First-principles data

Cs2SrCaI6 (Fm-3m) | r2SCAN+rVV10 | mean Bader charge (Cs): 0.88 e | mean Bader charge (Sr): 1.52 e | mean Bader charge (Ca): 1.51 e | mean Bader charge (I): -0.80 e
Hf2NbZn2 (C2/m) | r2SCAN | mean Bader charge (Hf): 0.90 e | mean Bader charge (Nb): -0.33 e | mean Bader charge (Zn): -0.73 e
C17H11N3O3 (P2_1) | r2SCAN+rVV10 | mean Bader charge (C): 0.25 e | mean Bader charge (H): 0.14 e | mean Bader charge (O): -1.18 e | mean Bader charge (N): -0.76 e
Ag3Te2 (Ibam) | r2SCAN | mean Bader charge (Ag): 0.19 e | mean Bader charge (Te): -0.28 e
C16H12Cu2HgI4N2S (C2/c) | r2SCAN+rVV10 | mean Bader charge (N): -1.36 e | mean Bader charge (H): 0.08 e | mean Bader charge (Cu): 0.58 e | mean Bader charge (Hg): 0.43 e | mean Bader charge (C): 0.11 e | mean Bader charge (S): -0.05 e
SrIr2CuGa4 (R-3m) | r2SCAN | mean Bader charge (Sr): 1.37 e | mean Bader charge (Ir): -1.37 e | mean Bader charge (Cu): 0.14 e | mean Bader charge (Ga): 0.30 e
Ni5Cu2Al (Pbam) | r2SCAN | mean Bader charge (Ni): -0.33 e | mean Bader charge (Cu): -0.18 e | mean Bader charge (Al): 2.00 e
Zn2As2O7 (zinc pyroarsenate) (C2/m) | r2SCAN | mean Bader charge (Zn): 1.45 e | mean Bader charge (As): 2.90 e | mean Bader charge (O): -1.24 e